Simulation summary

TiGeS₂Se₂, 2D sheet
functional: GGA-PBE
average nearest-neighbor distance ⟨dNN⟩: 2.475 Å
z_max − z_min of the atomic positions: 3.201 Å
cell parameter a: 3.409 Å
unit-cell parameter b: 6.272 Å
average distance from the Ti site to its 6 nearest neighbors: 2.523 Å

orthorhombic HfZr₄CN₄ [Imm2, no. 44], sheared by +1.5% between the [100] and [001] axes
functional: GGA-PBEsol
average nearest-neighbor distance ⟨dNN⟩: 2.251 Å
min. Hf–1NN distance: 2.223 Å
longest center-to-vertex distance in the Hf coordination polyhedron: 2.282 Å

monoclinic NbS₂Cl₂ [C2/m, no. 12], -3.6% strain along [001], no Poisson relaxation
functional: PBE+D3(BJ)
average nearest-neighbor distance ⟨dNN⟩: 2.321 Å
min. Nb–1NN distance: 2.482 Å
longest center-to-vertex distance in the Nb coordination polyhedron: 2.870 Å

trigonal TiS₂ [P3̄m1, no. 164], cell parameters taken from SnS₂
functional: PBE+D3(BJ)
average nearest-neighbor distance ⟨dNN⟩: 2.489 Å
average distance from the Ti site to its 6 nearest neighbors: 2.489 Å

tetragonal Mo₅Si₃ [I4/mcm, no. 140], cell parameters taken from Ta₅Si₃
functional: GGA-PBE
average nearest-neighbor distance ⟨dNN⟩: 2.568 Å
avg. 1NN shell distance (Mo site): 2.866 Å

hexagonal V₃As₂Se₃ [P6̄2m, no. 189], sheared by +1.5% between the [0001] and [11̄00] axes
functional: GGA-PBEsol
remark: not the ground state
average nearest-neighbor distance ⟨dNN⟩: 2.477 Å
min. V–1NN distance: 2.415 Å
longest center-to-vertex distance in the V coordination polyhedron: 2.699 Å

rhombohedral Sc₂InGaSe₆ [R3, no. 146], (0001) in-plane biaxial strain of +2%, no out-of-plane cell relaxation
functional: GGA-PBEsol
average nearest-neighbor distance ⟨dNN⟩: 2.659 Å
min. Se–1NN distance: 2.635 Å
longest center-to-vertex distance in the Se coordination polyhedron: 2.846 Å

trigonal HfTi₃AlN₃ [P3̄m1, no. 164], +3.6% strain along [0001], no Poisson relaxation
functional: DFT-LDA
average nearest-neighbor distance ⟨dNN⟩: 2.205 Å
min. Ti–1NN distance: 2.063 Å
longest center-to-vertex distance in the Ti coordination polyhedron: 2.139 Å

trigonal BiSbTe [P3m1, no. 156], +4.5% strain along [11̄00], no Poisson relaxation
functional: GGA-PBEsol
average nearest-neighbor distance ⟨dNN⟩: 3.049 Å
min. Sb–1NN distance: 3.006 Å
longest center-to-vertex distance in the Sb coordination polyhedron: 3.228 Å

rhombohedral TiBiFe₂O₆ [R3, no. 146], (0001) in-plane biaxial strain of +3%, no out-of-plane cell relaxation
functional: GGA-PBEsol
average nearest-neighbor distance ⟨dNN⟩: 2.014 Å
min. Ti–1NN distance: 1.955 Å
longest center-to-vertex distance in the Ti coordination polyhedron: 2.080 Å

orthorhombic Re₃C [Cmcm, no. 63], cell parameters taken from Re₃B
functional: r²SCAN
average nearest-neighbor distance ⟨dNN⟩: 2.186 Å
average distance from the C site to its 6 nearest neighbors: 2.187 Å

orthorhombic Sr₃PSb [Pmm2, no. 25], cell parameters taken from Ca₃PSb
functional: GGA-PBEsol
average nearest-neighbor distance ⟨dNN⟩: 2.919 Å
avg. 1NN shell distance (Sr site): 3.205 Å